Simulation summary

ordered Mg0.5Hg0.5S (space group #122), Br atom occupying a S lattice site (BrS), 1 in 16 / AM05 (remark: doubtful: it includes the strain energy of another functional's geometry) / substitution energy 0.67 eV
infinite-layer BaCuO2, N atom occupying an O lattice site (NO), 1 in 16 / DFT (r2SCAN) / substitution energy 4.63 eV
Hf3TiS8 (space group P2), Lu substituting for Hf (site 2 of 3), 1 in 6 / MS0 (remark: doubtful: it includes the strain energy of another functional's geometry) / substitution energy 0.33 eV
C15 LaPt2, Ni atom occupying a Pt lattice site (NiPt), 1 in 16 / PET-OMat-S (machine-learned potential) / substitution energy 0.98 eV
zircon-type HfSiO4, Au atom occupying a Hf lattice site (AuHf), 1 in 8 / PET-OMat-S (machine-learned potential) / substitution energy 13.80 eV
Hf4SiN2 (space group #63), Ge atom occupying a Si lattice site (GeSi), 1 in 4 / MACE-MPA-0 (machine-learned potential) / substitution energy 0.22 eV
Ta2WMoS8 (space group #187), Sb atom occupying a W lattice site (SbW), 1 in 4 / rev-vdW-DF2 / substitution energy 4.82 eV
Ti3Ni2Au3 (space group #189), Ta atom occupying a Ti lattice site (TaTi), 1 in 9 / optB88-vdW (remark: doubtful: it includes the strain energy of another functional's geometry) / substitution energy 0.95 eV
In2Ga3AlAs6 (space group #3), Sn atom occupying a Ga lattice site (SnGa) (site 1 of 2), 1 in 6 / DFT (r2SCAN) (remark: doubtful) / substitution energy 1.40 eV
stannite Cu2ZnGeSe4 (space group #121), Fe atom occupying a Zn lattice site (FeZn), 1 in 4 / DFT (r2SCAN) / substitution energy 0.83 eV
Hf4ZnGa (space group #124), Cd atom occupying a Ga lattice site (CdGa), 1 in 4 / AM05 (remark: doubtful: it includes the strain energy of another functional's geometry) / substitution energy 1.89 eV
In4AlP3Sb2 (space group #119), Ga atom occupying an In lattice site (GaIn) (next to 4 P), 1 in 12 / DFT (LDA) (remark: doubtful: it includes the strain energy of another functional's geometry) / substitution energy -0.16 eV
Y2Pd4GaSn3 (space group #21), Cu atom occupying a Pd lattice site (CuPd) (site 2 of 3), 1 in 12 / hybrid DFT (HSE06) / substitution energy 0.98 eV
TiRh3 (space group #221), Pd atom occupying a Rh lattice site (PdRh), 1 in 24 / vdW-DF-cx (remark: doubtful: it includes the strain energy of another functional's geometry) / substitution energy 0.04 eV
VTa2NbC4 (space group #166), Cr atom occupying a Nb lattice site (Cr_Nb), 1 in 4 / PET-OMat-S (machine-learned potential) / substitution energy 1.61 eV
Sc4BBr3Cl2 (space group #2), Se atom occupying a Br lattice site (SeBr) (site 1 of 2), 1 in 9 / DFT (LDA) (remark: doubtful: it includes the strain energy of another functional's geometry) / substitution energy 0.79 eV
Ir2Si (space group #62), Ga atom occupying a Si lattice site (GaSi), 1 in 8 / MS1 (remark: doubtful: it includes the strain energy of another functional's geometry) / substitution energy 0.60 eV
Fe11Si5 (space group #221), Pb atom occupying a Fe lattice site (PbFe) (next to 8 Fe), 1 in 22 / AM05 (remark: doubtful: it includes the strain energy of another functional's geometry) / substitution energy 3.76 eV
Nb9Mo7 (space group Pm-3m), V substituting for Nb (next to 7 Mo and 1 Nb), 1 in 18 / DFT (r2SCAN) / substitution energy 0.25 eV
BaZnGa (space group P63/mmc), Sr substituting for Ba, 1 in 8 / SevenNet-l3i5 (machine-learned potential) / substitution energy 0.02 eV
Sc3InS (space group #166), Ge atom occupying an In lattice site (GeIn), 1 in 7 / PET-OMAD-S (machine-learned potential) / substitution energy -0.35 eV
ZnHfN2 (space group #156), Si atom occupying a N lattice site (SiN) (6-fold site), 1 in 18 / DFT-PBEsol / substitution energy 4.31 eV
LiNbO3-type ZnSnO3, Ru atom occupying a Sn lattice site (RuSn), 1 in 8 / DFT-PBEsol / substitution energy 3.12 eV
ordered Cd0.125Zn0.875S (space group #6), Hg atom occupying a Zn lattice site (HgZn) (site 4 of 7), 1 in 14 / vdW-DF3-opt1 (remark: doubtful: it includes the strain energy of another functional's geometry) / substitution energy 1.55 eV
Nb2S (space group #12), N atom occupying a S lattice site (NS) (site 1 of 2), 1 in 12 / optB88-vdW (remark: doubtful: it includes the strain energy of another functional's geometry) / substitution energy 1.19 eV
Nb2Fe3Co (space group #194), Zn atom occupying a Fe lattice site (ZnFe), 1 in 18 / DFT (r2SCAN) / substitution energy 0.04 eV
ZrSn3S6Se2 (space group P3m1), As substituting for S (site 4 of 6), 1 in 18 / r²SCAN+D3(BJ) / substitution energy 2.17 eV
Ga2GeO5 (space group #58), Ta atom occupying a Ge lattice site (TaGe), 1 in 4 / DFT (r2SCAN) / substitution energy -1.40 eV
IrGe4 (space group #152), Sn atom occupying an Ir lattice site (SnIr), 1 in 6 / DFT (r2SCAN) / substitution energy 3.58 eV
PtNi2Si3 (space group #160), Sn atom occupying a Si lattice site (SnSi) (site 1 of 3), 1 in 12 / hybrid DFT (HSE06) / substitution energy 0.23 eV
NbB2 (space group P-3m1), Se substituting for B, 1 in 36 / MACE-MPA-0 (machine-learned potential) / substitution energy 4.29 eV
HfWSi (space group #62), Li atom occupying a W lattice site (LiW), 1 in 8 / PET-OMat-S (machine-learned potential) / substitution energy 0.81 eV